conversion of adsorbed CH3CH(CH3)OH to adsorbed CH3CH(CH3)O plus adsorbed hydrogen on Ir(111) covered beforehand by 1.9 hfac per nm², 1.61 nm² cell, hfac: hexafluoroacetylacetonate; harmonic transition-state theory on optB88-vdW//rev-vdW-DF2 (remark: the same calculation in rev-vdW-DF2 missed its lab check on clean surfaces' barriers; any barrier to entering the layer is left out; may be too fast, as any rise to the separated fragments isn't counted); log10(sr) at 300 °C, with sr the reactive sticking coefficient without blocking by the layer -1.2